Simulation summary

Formula & Symmetry & Case & Theory & Remark & Result \\
\hline
PtGeSe(010) (Pca2_1) deposited on BiOBr(001) (P4/nmm) & - & - & r²SCAN+rVV10 with HSE06 band edges & this method missed its lab check & conduction offset (film less substrate) 0.29 eV \\
Ti3Pd4Au & No. 51 & 197Au Mössbauer effect & r2SCAN & - & quadrupole splitting (Au) -1.36 mm/s; field gradient Vzz (Au) -12.2 ×10²¹ V/m²; field gradient's asymmetry (Au) 0.59 \\
HoCr4Al8 & No. 139 & - & r2SCAN & - & Neel temperature without 4f moments 1710 K; fastest magnon speed 130 km/s \\
CaMn5O7 & P21/m & - & r²SCAN+U & - & nearest neighbours (Mn–O) 1.89 Å; nearest neighbours (Ca–O) 2.21 Å \\